Calculated properties

At the r2SCAN+rVV10 level, the reaction Si-CH3 + NH3 → Si-NH2 + CH4 of one molecule with one Si-CH3 bond in carbon-doped oxide (SiCOH) with two CH3 for every three Si (amorphous Si27C18O45H54 model) (for one 1.83 Å Si–C bond selected for low transition-state energy, attacked Si coordinated by 3 O and 1 C, leaving C by 3 H and 1 Si, at 110°, 110° and 113° to the breaking bond) (remark: not checked against measurements; the glass is a bond-switching model) shows an initial-state energy (molecule next to the bond) referenced to the free gas and the bare glass of 0.31 eV.

At the r2SCAN on r2SCAN+rVV10 geometries level, the reaction Si-Si + H2 → Si-H + H-Si of one molecule with one Si-Si bond in hydrogenated amorphous SiC with 42 atomic percent hydrogen (simulated as Si40C44H60) (at one 2.49 Å bond picked for a low product, with the attacked Si bonded to 3 C and 1 Si, and the leaving Si to 1 H, 2 C and 1 Si at angles of 96°, 107° and 119° to the bond) (remark: not checked against measurements; the glass is a bond-switching model) shows an initial-state energy (molecule next to the bond) referenced to the free gas and the bare glass of 1.24 eV.

According to r2SCAN+rVV10, the reaction Si-C + H2O → Si-OH + H-C of one molecule with one Si-C bond in a-SiCN:H with 39 at.% H (modeled as Si36N22C28H54) (one typical site, d(Si–C) = 1.85 Å, ∠Si–C–X = 106°, 110° and 116° to this bond, attacked Si coordination 1 H + 1 N + 2 C, leaving C coordination 1 H + 3 Si) (remark: not checked against measurements; the glass is a bond-switching model) has an initial-state energy (molecule next to the bond) referenced to the free gas and the bare glass of -0.67 eV.

At the r2SCAN on r2SCAN+rVV10 geometries level, the reaction Si-C + H2O → Si-OH + H-C of one molecule with one Si-C bond in amorphous SiBCN with 8% H (modelled as Si28B24N54C8H10) (at one 1.82 Å bond picked for a low transition state, with the attacked Si bonded to 3 N and 1 C, and the leaving C to 1 B and 2 Si at angles of 106° and 133° to the bond) (remark: not checked against measurements; the glass is a bond-switching model; other bonds change too; this glass's gap and easiest reactions may be those of defects; counted from a lower form of the glass) shows an initial-state energy (molecule next to the bond) referenced to the free gas and the bare glass of -0.48 eV.

According to PBE0-D3(BJ) on r2SCAN+rVV10 geometries, the reaction Si-C + HF → Si-F + H-C of one molecule with one Si-C bond in Si32C16O48H32 model of organosilicate glass (SiCOH) in which one bridge in four is CH2 (attack at the Si of one SiO2C2 unit, 1.87 Å bond picked for low final-state energy, leaving C attached to 2 H and 2 Si at 107°, 111° and 116° to this bond) (remark: not checked against measurements; the glass is a bond-switching model) has an initial-state energy (molecule next to the bond) referenced to the free gas and the bare glass of -0.47 eV.

According to PBE0-D3(BJ) on r2SCAN+rVV10 geometries, the reaction B-O + H2 → B-H + H-O of one molecule with one B-O bond in borophosphosilicate glass with three B and two P to 14 Si (modelled as Si28B6P4O75) (at one 1.37 Å bond picked as typical, with the attacked B bonded to 3 O, and the leaving O to 1 B and 1 Si at an angle of 138° to the bond) (remark: not checked against measurements; the glass is a bond-switching model) has an initial-state energy (molecule next to the bond) referenced to the free gas and the bare glass of -0.11 eV.

At the r2SCAN+rVV10 level, the reaction Si-C + H2O → Si-OH + H-C of one molecule with one Si-C bond in hydrogen-free silicon oxycarbide glass with 9 atomic percent carbon (simulated as Si42C10O64) (local environment of one typical 1.89 Å bond: 2 O and 2 C around the attacked Si, 4 Si around the leaving C, whose remaining bonds make 84°, 103° and 112° with that bond) (remark: not checked against measurements; the glass is a bond-switching model) shows an initial-state energy (molecule next to the bond) referenced to the free gas and the bare glass of 0.00 eV.

At the rev-vdW-DF2 on r2SCAN+rVV10 geometries level, the reaction Hf-O + HCl → Hf-Cl + H-O of one molecule with one Hf-O bond in HfSiO4 with an amorphous structure (cleavage of one 1.99 Å bond chosen for a low-lying transition state, between an attacked Hf bonded to 5 O and a leaving O bonded to 1 Si and 1 Hf with a bond angle of 109°) (remark: not checked against measurements; a learned potential made the glass; the search is unsure in glasses with a metal) shows an initial-state energy (molecule next to the bond) referenced to the free gas and the bare glass of -0.42 eV.